According to r2SCAN+rVV10, tetragonal MnLa<sub>2</sub>Sb<sub>4</sub> (No. 115) has an elastic tensor component C<sub>11</sub> of 109 GPa, an elastic tensor component C<sub>12</sub> of 49.0 GPa, an elastic tensor component C<sub>13</sub> of 47.6 GPa, an elastic tensor component C<sub>33</sub> of 60.8 GPa, an elastic tensor component C<sub>44</sub> of 36.1 GPa and an elastic tensor component C<sub>66</sub> of 47.5 GPa.
At the DFT-r2SCAN level, CoRhTiSe4 (Cm) (remark: elastically unstable) shows an elastic tensor component C<sub>11</sub> of 84.6 GPa, an elastic tensor component C<sub>12</sub> of 15.7 GPa, an elastic tensor component C<sub>13</sub> of 51.5 GPa, an elastic tensor component C<sub>22</sub> of 133 GPa, an elastic tensor component C<sub>23</sub> of 57.5 GPa and an elastic tensor component C<sub>33</sub> of 149 GPa.
At the DFT-r2SCAN level, Li4TeO5 (P-1) shows an elastic tensor component C<sub>45</sub> of 23.4 GPa, an elastic tensor component C<sub>46</sub> of 10.6 GPa and an elastic tensor component C<sub>56</sub> of 2.4 GPa.
According to r2SCAN+rVV10, triclinic C<sub>8</sub>H<sub>16</sub>N<sub>2</sub>O<sub>3</sub> (No. 2) has an elastic tensor component C<sub>11</sub> of 22.3 GPa, an elastic tensor component C<sub>12</sub> of 11.4 GPa, an elastic tensor component C<sub>13</sub> of 13.1 GPa, an elastic tensor component C<sub>22</sub> of 38.0 GPa, an elastic tensor component C<sub>23</sub> of 11.7 GPa and an elastic tensor component C<sub>33</sub> of 27.5 GPa.
At the DFT-r2SCAN level, monoclinic Cu<sub>2</sub>SiS<sub>3</sub> shows an elastic tensor component C<sub>46</sub> of 12.7 GPa.
At the DFT-r2SCAN level, tetragonal In<sub>2</sub>ZnMgLa (No. 119) shows an elastic tensor component C<sub>11</sub> of 95.0 GPa, an elastic tensor component C<sub>12</sub> of 39.0 GPa, an elastic tensor component C<sub>13</sub> of 38.3 GPa, an elastic tensor component C<sub>33</sub> of 96.5 GPa, an elastic tensor component C<sub>44</sub> of 39.8 GPa and an elastic tensor component C<sub>66</sub> of 38.0 GPa.
At the r2SCAN+rVV10 level, Nb2PtTe6 (C2/m) shows an elastic tensor component C<sub>46</sub> of -7.1 GPa.
At the r2SCAN+U level, trigonal RuNiBa<sub>3</sub>SbO<sub>9</sub> (No. 164) shows an elastic tensor component C<sub>11</sub> of 209 GPa, an elastic tensor component C<sub>12</sub> of 78.9 GPa, an elastic tensor component C<sub>13</sub> of 68.8 GPa, an elastic tensor component C<sub>33</sub> of 235 GPa, an elastic tensor component C<sub>44</sub> of 45.2 GPa and an elastic tensor component C<sub>14</sub> of -1.2 GPa.